First-principles data

- Al2 As2 Ga1 P1 [Cm, #8], biaxial ε<sub>∥</sub> = -2.25%, (001) plane: GFN1-xTB (tight binding) atomic volume 22 Å³/atom